| Formula | Symmetry | Theory | B0 [GPa] | measured |
|---|---|---|---|---|
| Ru2Si | P-62m | r2SCAN meta-GGA | 266 | - |
| Mg11Zn4VSe16 | I4/mmm | r2SCAN meta-GGA | 71 | - |
| Ba3Si6O12N2 | Cm | r2SCAN meta-GGA | 90 | - |
| LiSr3GaAs2S2 | P2/m | r2SCAN meta-GGA | 51 | - |
| La12CoNi9Ir2Al12 | P31m | r²SCAN+rVV10 | 84 | - |
| CsBaBiTeO6 | F-43m | r2SCAN meta-GGA | 124 | - |
| h-BN-type ZnO | P63/mmc | r2SCAN meta-GGA | 155 | ZnO (wurtzite, P63mc): bulk modulus = 143 GPa |
| Ti6Ta2C7 | Fm-3m | r2SCAN meta-GGA | 258 | - |
| BaSc6Se9 | P-62m | r2SCAN meta-GGA | 44 | - |
| Y4Sc3S8 | C2/m | r2SCAN meta-GGA | 88 | - |
| CsY2Te3 | P-3m1 | r²SCAN+rVV10 | 39 | - |
| La2O2Te | I4/mmm | r²SCAN+rVV10 | 75 | - |
| Li2MnSiO4 | Pmn2_1 | r²SCAN+U | 95 | - |
| SrPtO3 | Cmcm | r2SCAN meta-GGA | 163 | - |
| MgTeO3 | Pnma | r²SCAN+U | 94 | - |
| ScGa3 | P6_3/mmc | r2SCAN meta-GGA | 84 | - |